Simulation summary

EuGeO4H2 (I-42d)
functional: r²SCAN
remark: the magnetic order is undecided
net moment: 0.9 μB per atom

HgMnWBr7 (mercury manganese tungsten bromide) (C2)
functional: r²SCAN+U+rVV10
net moment: 0.0 μB per atom

MnCrO4 (manganese chromate) (I4_1/a)
functional: r²SCANh
net moment: 0.8 μB per atom
measured: Mn0.5Cr0.5O2 (alloy, orthorhombically distorted rutile, CaCl2 type, Pnnm): saturation moment per atom 0.107 μB

MoOCl3 (molybdenum oxytrichloride) (P4_2nm)
functional: GGA-PBE
net moment: 0.0 μB per atom

Lu2Ca3Ge3O12 garnet
functional: r²SCANh
net moment: 0.0 μB per atom

RbMnF4 (rubidium manganese fluoride) (C2/c)
functional: r²SCAN
remark: the magnetic order is undecided
net moment: 0.7 μB per atom

K2SO4 (potassium sulfate) (Fd-3m)
functional: r²SCAN
net moment: 0.0 μB per atom

LiCrVF6 (lithium chromium vanadium fluoride) (P312)
functional: PBE+U
net moment: 0.7 μB per atom

CrMn2GaB4 (chromium manganese gallium boride) (Pmmm)
functional: GGA-PBEsol
net moment: 0.0 μB per atom

TaNSe (Pmmn)
functional: r²SCAN+rVV10
net moment: 0.0 μB per atom

ZrRuSi (zirconium ruthenium silicide) (Pnma)
functional: r²SCAN
net moment: 0.0 μB per atom

Ta-Ni-Al compound TaNi6Al (P6_3/mmc)
functional: r²SCAN+rVV10
net moment: 0.0 μB per atom

InNaTeSe (I2_12_12_1)
functional: HSEsol
net moment: 0.0 μB per atom

Mn2NiAs (Cmcm)
functional: r²SCAN
net moment: 0.0 μB per atom

CoNi2Be4B3 (cobalt nickel beryllium boride) (Cmc2_1)
functional: GGA-PBE
net moment: 0.0 μB per atom

CdB2O4 (cadmium metaborate) (C2)
functional: HSE
net moment: 0.0 μB per atom

Na6Ru3O10 (sodium ruthenium oxide) (P1)
functional: r²SCAN
net moment: 0.0 μB per atom

Mn2VF6 (manganese vanadium fluoride) (P4_2/mnm)
functional: r²SCAN+U+rVV10
net moment: 0.0 μB per atom

Ba-Mg-Mn-Bi compound BaMgMnBi2 (P-3m1)
functional: r²SCAN
net moment: 0.0 μB per atom

TeO2 (tellurium dioxide) (Ia-3)
functional: r²SCAN
net moment: 0.0 μB per atom

MnPdCuGe (manganese palladium copper germanide) (I-4m2)
functional: r²SCAN
net moment: 1.0 μB per atom

ScHf3AuZn (P4mm)
functional: r²SCAN
net moment: 0.0 μB per atom

BrCl (Pbam)
functional: r²SCAN+rVV10
net moment: 0.0 μB per atom

Hf2Rh2BiAs (hafnium rhodium bismuth arsenide) (P-4m2)
functional: r²SCAN
net moment: 0.0 μB per atom